Calculated properties

Within rev-vdW-DF2, the CH3CH2CH3/Rh(100) adsorption system is found to have a d_C–C of the adsorbed species of 1.52 angstrom.